Simulation summary

The reaction Si-CH3 + HBr → Si-Br + CH4 of one molecule with one Si-CH3 bond in organosilicate glass (SiCOH) with two methyl groups to three Si (modelled as Si27C18O45H54) (at one 1.85 Å bond picked as typical, with the attacked Si bonded to 3 O and 1 C, and the leaving C to 3 H and 1 Si at angles of 108°, 112° and 113° to the bond, before the molecule comes) was studied in r²SCAN+rVV10 (remark: the glass is a bond-switching model), where its q_Bader(attacked Si) equals 3.15 e and its Bader charge of the leaving carbon equals -0.79 e. Within r²SCAN+rVV10, the reaction Si-C + H2 → Si-H + H-C of one molecule with one Si-C bond in a-SiCN:H with 39 at.% H (modeled as Si36N22C28H54) (at one 1.85 Å bond picked as typical, with the attacked Si bonded to 1 H, 1 N and 2 C, and the leaving C to 1 H and 3 Si at angles of 106°, 110° and 116° to the bond, with the molecule beside it, before it reacts) (remark: the glass is a bond-switching model) is found to have a q_Bader(attacked Si) of 2.83 e, a Bader charge of the leaving carbon of -2.09 e, a Bader charge of the molecule-derived attacking H of 0.02 e and a QTAIM charge of the transferred H atom of -0.04 e.